- 4H-SiC, scandium-on-carbon substitution (ScC), 2b site (1/3, 2/3, 0.44): r2SCAN with HSE06 band edges (remark: further charges may be stable) unpaired-spin count for q = +3 2, unpaired-spin count for q = +2 1, unpaired-spin count for q = +1 0.00, unpaired-spin count for q = 0 1
- Co20Al3B6 in Fm-3m, (111) surface, ending in Co6Al over Co: DFT-r2SCAN work function Φ 4.8 eV
- ZnO, migration of the lithium interstitial, +1 charge state: CCSD(T) embedded in RPA+ (remark: this method missed its lab check) migration energy Em parallel to [0 0 1] 0.68 eV
- tetragonal CrMoO4F in P4/nmm, (101) surface plane, outermost layer a half-occupied layer of O, subsurface a half-occupied layer of F, a half-occupied layer of O and Mo: r2SCAN+U γ_surf 0.7 J m-2
- 3R-WS2, interstitial tungsten (W_i): r2SCAN+rVV10 with HSE06 band edges (remark: further charges may be stable) unpaired-spin count for q = +2 0.00, unpaired-spin count for q = +1 1, unpaired-spin count for q = 0 0.00
- baddeleyite-type HfO2, tin-strontium pair (SnHf–SrHf): PBE0 E_bind (Sn_Hf^{×} + Sr_Hf′′ -> (Sn_Hf–Sr_Hf)′′, positive means attraction) 0.21 eV
- marcasite-type RuP2, oxygen-on-phosphorus substitution (OP), at the chemical potential limit most favorable to the defect: r2SCAN with HSE06 band edges defect formation energy E^f for a mid-gap Fermi level 2.04 eV
- D019 MoCo3, (10-11) surface plane, outermost layer MoCo, subsurface 2 Co: DFT-r2SCAN outward shift δz of outer Mo atoms with respect to mid-slab -0.25 Å, outward shift δz of outer Co atoms with respect to mid-slab -0.11 Å
- monoclinic GdNiO2 in C2/m: r2SCAN+U enthalpy of formation -2.4 eV per atom
- Sr6Pd5O15 in C2, N on O's site, site 2b at 0 0.32 0.5, in equilibrium with the phases into which the crystal would decompose: r2SCAN with HSE06 band edges defect formation energy E^f for a mid-gap Fermi level 4.35 eV
- monoclinic Ba2GeTe2Se2 in P2_1/m, (10-4) surface plane, outermost layer Ba0.5Te0.5 (out of Ba2GeTe2Se2), subsurface a half-occupied layer of Ba2GeTe2Se2, Ba1.5GeTe1.5Se2 (out of Ba2GeTe2Se2) and Ba2GeTe2Se2, from the bulk band edges: r2SCAN+rVV10 ionization potential (IP) 3.5 eV
- triclinic Na4Ge2Se5 in P-1, (100) surface plane, outermost layer a half-occupied layer of Na, subsurface Se and Na, from the bulk band edges: DFT-HSE06 electron affinity 2.6 eV
- orthorhombic Cd3TeS2 in Fdd2, (010) surface plane, outermost layer S, subsurface Cd2Te: r2SCAN+rVV10 outward shift δz of outer S atoms with respect to mid-slab 0.06 Å
- orthorhombic AuAsSe in Pca2_1: DFT-HSE06 theoretical monolayer energy gap 1.82 eV
- B19 TiPd, (100) surface plane, outermost layer TiPd, subsurface TiPd: DFT-r2SCAN work function Φ 4.2 eV
- trigonal SrCa2O3 in P-3m1, nickel-on-calcium substitution (NiCa): r2SCAN with HSE06 band edges (+2/+1) level relative to the valence band maximum 0.67 eV, (+2/+1) level's depth below the conduction band minimum 4.33 eV, (+1/0) level relative to the valence band maximum 1.02 eV, (+1/0) level's depth below the conduction band minimum 3.98 eV, (0/-1) level relative to the valence band maximum 3.75 eV, (0/-1) level's depth below the conduction band minimum 1.26 eV
- Tm2(C2O4)3·6H2O in P-1, (112) surface, ending in 2 O over H, from the bulk band edges: r2SCAN+rVV10 (remark: 4f levels left out) electron affinity 3.2 eV
- monoclinic InSiTe3 in C2/m, antimony-on-tellurium substitution (SbTe), 8j site at (0.24, 0.17, 0.74): r2SCAN+rVV10 with HSE06 band edges emission linewidth at room temperature for electron capture by the 0 charge state 0.20 eV
- orthorhombic AgHfF5 in Immm, (001) surface plane, outermost layer F, subsurface AgHfF3: DFT-r2SCAN γ_surf 0.2 J m-2
- GaP, interstitial gallium (Ga_i): DD-RSH-CAM (remark: further charges may be stable) ZPL of the conduction-band-to-defect transition (initial charge state +2) 1.48 eV, reorganisation energy λ for electron capture by a centre of charge +2 0.11 eV, mean phonon energy ħω for electron capture at q = +2 34 meV, lower-bound Huang-Rhys factor for capture of an electron by the defect with charge +2 3.2, configuration-coordinate crossing-point barrier for electron capture by the +2 charge state 4.45 eV, free-to-bound emission peak (radiative electron capture, initial q = +2) 1.37 eV
- monoclinic Ca3IrO6 in P2_1/c, (010) surface plane, outermost layer O, subsurface O, from the bulk band edges: DFT-HSE06 electron affinity 4.9 eV
- Pr2USe5 in Pnma, (100) surface, ending in half a plane of Se over U: r2SCAN+rVV10 (remark: 4f moments left out) local magnetic moment of the topmost U atoms 2.00 μ_B
- tetragonal spinel CuCr2O4: r2SCAN+U shortest Cu–O bond length 1.97 Å, shortest Cr–O bond length 1.98 Å
- chalcopyrite ZnGeAs2, germanium vacancy (VGe), at the chemical potential limit most favorable to the defect: r2SCAN with HSE06 band edges formation energy E_f of the defect with charge +2 for a Fermi level at the top of the valence band 1.90 eV, formation energy E_f of the defect with charge 0 for a Fermi level at the top of the valence band 1.71 eV, formation energy E_f of the defect with charge -1 for a Fermi level at the top of the valence band 2.94 eV, formation energy E_f of the defect with charge -3 for a Fermi level at the top of the valence band 4.61 eV, formation energy E_f of the defect with charge -4 for a Fermi level at the top of the valence band 5.85 eV
- tetragonal LaZn2AlGe in P4/nmm, (001) surface plane, outermost layer Zn, subsurface 2 Al: DFT-r2SCAN work function Φ 4.0 eV
- rhombohedral SrAl in R-3m: r2SCAN+rVV10 Al–Al nearest-neighbor distance 2.60 Å, shortest Sr–Al bond length 3.44 Å
- monoclinic HfNb5C4 in C2/m, (001) surface plane, outermost layer Nb, subsurface Nb and C: DFT-r2SCAN work function Φ 3.6 eV
- C6H8MnO4 in C2/c, (010) surface, ending in MnH2O2 over 2 H: r2SCAN+rVV10 theoretical electronic band gap of the surface 2.55 eV
- CuS2 in Pa-3, (110) surface, ending in S over Cu2S2: DFT-r2SCAN γ_surf 0.5 J m-2
- orthorhombic Cs2UO2(P2O7) in Pmmn, carbon-on-oxygen substitution (CO), 2b (0.25, 0.75, 0.09): r2SCAN with HSE06 band edges (remark: further charges may be stable) unpaired-spin count for q = +2 0.00, unpaired-spin count for q = +1 1, unpaired-spin count for q = 0 2
- monoclinic Li2SnS3 in C2/c, (13-3) surface plane, outermost layer Li2SnS3, subsurface Li2SnS3, from the bulk band edges: DFT-r2SCAN ionization potential (IP) 6.1 eV
- Sb8Se3S9 in P-1, Se on Sb's site, site 2i at 0.36 0.17 0.47: DD-RSH-CAM (+1/-1) level relative to the valence band maximum 0.55 eV, (+1/-1) level's depth below the conduction band minimum 1.11 eV